DFT results

Task: estimate the DFT-r2SCAN result for a Ga atom (bonded to 4 O; 3.01 Å from the defect) at an O vacancy holding one H (charge +1; as H on metal; the missing O was bonded to 3 Ga; nearest metals Ga at 1.6 Å, Ga at 1.9 Å, Ga at 3.0 Å, Ga at 3.2 Å and Ga at 3.6 Å) in amorphous Ga-Zn oxide (Ga:Zn = 5:1) (remark: such values missed their lab check; a learned potential made the glass; includes a lasting rearrangement of the glass).
Answer: C_Q(⁷¹Ga) 14.9 MHz and asymmetry parameter η of the electric field gradient tensor 0.18

Task: estimate the HSE06 on r²SCAN geometries result for a Ga atom (bonded to 4 O; 3.02 Å from the defect) at interstitial H (charge +1; as a hydroxyl; nearest metals Ga at 2.4 Å, Zn at 2.4 Å, Ga at 3.0 Å, Zn at 3.1 Å and Zn at 3.5 Å) in amorphous Ga-Zn-O with Ga:Zn = 1:1 (remark: such values missed their lab check; a learned potential made the glass; the sign means little, as η is near 1).
Answer: C_Q(⁷¹Ga) -12.6 MHz